Calculated properties

r2SCAN+rVV10 run on otherwise bare Y₂O₃(111) slab in the bixbyite structure carrying 9.3 adsorbed HF per nm², lateral cell area of 1.94 nm² (remark: a rebuilt layer, which a real surface needn't reach; from a provisional projection) finished: initial mean ICOHP of the O–Y back bonds that survive modification, for surface O that ends up lifted and bonded to 2 added H = -4.44 eV, ICOHP_avg of retained O–Y back bonds following the modification step (lifted surface O coordinated by 2 introduced H) = -2.51 eV